a-Al2O3/a-InGaZn4O7 stack, O atom (bonded to 1 H at 0.97 Å, 2 Al at 1.90 to 1.92 Å and 1 Zn at 2.22 Å; bonded to the added H; 0.4 Å into the amorphous Al2O3 from the interface) at N on O's site with added H (charge +5; spin moment 1 μB; 1.1 Å into the amorphous InGaZn4O7 from the interface) in a stack
functional: hybrid DFT (HSE06)
remark: one small model of the interface; includes a wider rearrangement of the stack; atoms move off their sites
intrinsic-atomic-orbital (IAO) charge of O (ground state): -0.84 e

H3PO4-induced splitting of SiF3-OSi(OH)3 (SiO2 model cluster) at its Si–O bond under aqueous conditions, 1 further explicit water, etchant at 1 mol/L, associative path
functional: LC-ωPBE-D3(BJ)/SMD//B3LYP-D4
remark: this method missed its lab check; the change with temperature is unreliable
log10 of the Eyring rate per bond in s⁻¹ (80 °C, 1 mol/L of etchant): 4.6
log10 of the Eyring rate per bond in s⁻¹ (160 °C, 1 mol/L of etchant): 4.2

hydroxylated (101) face of α-cristobalite SiO2 with 4.9 OH nm⁻² present as single silanols, gain peak (mostly the free N-H stretch of hydrogen-bonded NH2 bonded to Mo) in the infrared difference spectrum (after less before, reacting groups only, field normal to the surface, 20 cm-1 line width) of the step O-MoOCl3* + NH3 → O-MoOCl2(NH2)* + HCl (earlier: MoOCl4 binds at O-H and loses Cl as HCl), supercell cross-section 1.6 nm²
functional: r2SCAN+rVV10
remark: such values missed their lab check in r2SCAN+rVV10; the product may have lower forms
harmonic wavenumber: 3539 cm-1

Ga-Zn-O in the amorphous phase (Ga:Zn at. ratio 1:1), Zn atom (neighbours O at 1.94, 1.98, 2.13 and 2.14 Å; nearest metal Zn at 2.65 Å; 5.09 Å from the defect) at an O vacancy holding one H (charge 0; as H on metal; the missing O was bonded to 2 Ga and 1 Zn; nearest metals Ga at 1.9 Å, Ga at 2.0 Å, Zn at 3.4 Å, Ga at 3.7 Å and Ga at 3.7 Å)
functional: HSE06 on r2SCAN geometries
remark: a learned potential made the glass; this form is never the stable one in HSE06
net s spin on the atom (in its PAW sphere): 0.028 electrons
net p spin on the atom (in its PAW sphere): 0.029 electrons
net d spin on the atom (in its PAW sphere): 0.015 electrons

argutite (GeO2), Al atom occupying a Ge lattice site complexed with a N atom occupying an O lattice site, charge +1, spin 1/2, about C1 symmetry, nucleus: Ge with 6 O at 1.82 to 2.03 Å, 2.78 Å from the atom with the most spin
functional: PBEsol on HSE06 geometries
remark: this charge is never the stable one
quadrupole coupling eQVzz/h of ⁷³Ge: 19.6 MHz
net spin on the atom (in its Voronoi cell): 0.010 electrons

SiH2I2* → SiH2I* + I* step on Si-terminated NiSi2(111) at a CH2CHCH2 precoverage of 5.2 nm⁻², cell cross-section 1.15 nm^2
functional: harmonic transition-state theory on optB88-vdW//rev-vdW-DF2
remark: the same calculation in rev-vdW-DF2 missed its lab check on clean surfaces' barriers; the layer has a lower arrangement that the search missed; the barrier may be too high, as the path starts above the reactants' lowest state; the surface itself rearranges; the layer rearranges into a higher form than its reference, and a lower one may exist; the search may have missed a lower arrangement of the layer; only an estimate, as no saddle converged
log10 of the reaction probability per collision from the gas (300 °C, if the layer doesn't block it): -14.1

H2(ads) → 2 H(ads) on Ir(211) with 9.1 preadsorbed H atoms per nm², cell cross-section 1.09 nm^2
functional: optB88-vdW//rev-vdW-DF2
remark: the same calculation in rev-vdW-DF2 missed its lab check on clean surfaces' barriers; a stray imaginary mode, so a lower structure may lie near; the saddle is mainly another motion than the bond's breaking; the clean surface's value is doubtful
energy of the transition state less that on the clean surface, both relative to the gas: 0.00 eV

rutile O2Sn [#136], Ni atom occupying a Sn lattice site, spin state with total moment 0 μB for defect charge 0 and 1 μB for defect charge -1, metastable form of the defect at charge -1
functional: hybrid DFT (HSE06)
mass-weighted displacement ΔQ between the charge states (0/-1): 1.70 amu^½ Å
largest displacement of an atom between the charge states (0/-1): 0.15 Å